Simulation summary

Formula  Symmetry  Case  Theory  Remark  Result
β-MgMoO₄  -  substitutional Sb impurity at the Mo site (site 2 of 2), 1/4 substitution  DFT-r2SCAN  -  total spin moment ms of the cell 1 μ_B; maximum site-projected spin moment 0.329 μ_B
CaCuIn  P31m  neutral Cu-on-In antisite defect, supercell size: 27 atoms  DFT-PBEsol  -  near-Fermi-level density of states (DOS, window half-width ≈ 0.4 eV) 0.554 states/eV per atom
CaPtAl(101̄0) surface  P6̄2m  slab thickness = 17.8 Å  DFT-r2SCAN  -  work function φ 2.7 eV
Mo₃RuCo₂Si₃(112̄0) surface  P3m1  slab thickness = 5.9 Å  HSEsol  -  calculated bandgap 0.0 eV
Y4SnN2S  P-6m2  neutral N vacancy, 32-atom cell  DFT-HSE06  -  near-Fermi-level density of states (DOS, window half-width ≈ 0.4 eV) 0.338 states/eV per atom
Ti₃Rh₂Pd(110) surface  P4/mmm  slab thickness = 6.1 Å  DFT-r2SCAN  -  near-Fermi-level density of states (DOS, window half-width ≈ 0.2 eV) 1.024 states/eV per atom
CuAl₂Se₃I(010) surface  Cm  slab thickness = 7.8 Å  DFT-r2SCAN  -  avg. NN distance rNN 2.354 Å; vertical distance between the film's topmost and bottommost nuclei 6.586 Å; min. internuclear distance 2.257 Å
NbOBr₃  P4̄2₁m  -  vdW-DF-C09  -  calculated largest spacing between adjacent energy levels near the Fermi level 1.808 eV; calculated energy gap between occupied and unoccupied states 1.808 eV
Hf2FeIn  P4/mmm  (110) surface, 8.6 Å film  mBEEF  doubtful: it includes the strain energy of another functional's geometry  γ_surf 1.5 J/m²
MgLaGa₂Al(100) surface  I4̄m2  slab thickness = 6.5 Å  r2SCAN+SOC  -  near-Fermi-level density of states (DOS, window half-width ≈ 0.2 eV) 0.700 states/eV per atom
Ca₂Co₂SiN  Immm  -  DFT-PBEsol  -  volume 16 A^3/atom
Nb3Mo3PbSi  R3  -  DFT-HSE06  -  volume 17 A^3/atom
Sc2CrIr5B2  P4/mbm  O substituting for B, 1 in 8  DFT-PBEsol  -  substitution energy E_sub 1.6 eV
Zr₅TiN₆  P3̄m1  substitutional Sn impurity at the Ti site, 1/4 substitution  DFT-HSE06  -  near-Fermi-level density of states (DOS, window half-width ≈ 0.4 eV) 0.296 states/eV per atom
C54 TiSi₂(110) surface  Fddd  slab thickness = 4.1 Å  DFT-r2SCAN  -  γ_surf 2.0 J/m²
CaLaPdAu  F4̄3m  -  DFT-HSE06  -  calculated bandgap 0.0 eV
ZrTa₂AlC₂  P6₃/mmc  neutral H interstitial, supercell size: 48 atoms  DFT-r2SCAN  doubtful: the average over energy may be far from the value at the Fermi level itself, and can even change the other way  near-Fermi-level density of states (DOS, window half-width ≈ 0.4 eV) 0.262 states/eV per atom
WMo₃S₂Se₆  Pm  -  HISS+SOC  -  calculated largest spacing between adjacent energy levels near the Fermi level 1.370 eV; calculated energy gap between occupied and unoccupied states 1.370 eV
Ga₃Al₂P₂Sb₃  R3m  neutral Ga-on-Al antisite defect (next to 3 P and 1 Sb), vs. pure elements, 30 atoms/cell  DFT-r2SCAN  -  E_form 0.4 eV
GaAlS3  -  neutral S vacancy (next to 2 Al and 1 Ga) in a sheet, 20-atom cell  DFT-r2SCAN  doubtful  ionization energy 6.2 eV
A15 V₃Pd  -  substitutional Nb impurity at the Pd site, 1/8 substitution  DFT-HSE06  -  near-Fermi-level density of states (DOS, window half-width ≈ 0.4 eV) 0.726 states/eV per atom
HfTi5Rh8In2  P2/m  -  DFT-r2SCAN  -  calculated bandgap 0.0 eV
Nb₄AgSnC₂(112̄0) surface  P6̄m2  slab thickness = 4.8 Å  DFT-PBEsol  -  work function φ 4.0 eV
ZnGaNO  Pca21  As substituting for N, 1 in 8  DFT-r2SCAN  -  cell parameter a 5.643 Å; lattice parameter b 6.479 Å; length of lattice vector c 5.311 Å; average distance from the impurity site to the 4 nearest atoms 2.295 Å; per-atom volume change ΔV/V0 4.652 %
Sc₂Nb₂BiAs  Cmcm  -  DFT-r2SCAN  -  volume 20 A^3/atom
MnPdPt₃Zn₃  Pmmm  -  r2SCAN+rVV10  -  volume 14 A^3/atom
SrMg2Rh  R3m  Cd substituting for Mg (site 1 of 2), 1 in 16  DFT (LDA)  doubtful: it includes the strain energy of another functional's geometry  substitution energy E_sub -0.3 eV
Pt2Te3  C2/m  Ga substituting for Pt (next to 3 Pt and 3 Te), 1 in 12  DFT-PBEsol  -  near-Fermi-level density of states (DOS, window half-width ≈ 0.4 eV) 0.377 states/eV per atom
Sc₂RuGeSi  C2/m  -  PET-OMat-S (machine-learned potential)  -  formation enthalpy -0.9 eV atom⁻¹
Ge3N4  I41/amd  Fe substituting for Ge (4-fold site), 1 in 12  DFT-PBEsol  -  total spin moment ms of the cell 4.001 μ_B; maximum site-projected spin moment 3.097 μ_B
Ca₂Y₄Ag₃  Amm2  -  r2SCAN+rVV10  doubtful: it includes the strain energy of another functional's geometry  formation enthalpy -0.1 eV atom⁻¹
Hf2ZnC  R-3m  (11-20) surface, 4.9 Å film  r2SCAN+D3(BJ)  -  near-Fermi-level density of states (DOS, window half-width ≈ 0.2 eV) 0.908 states/eV per atom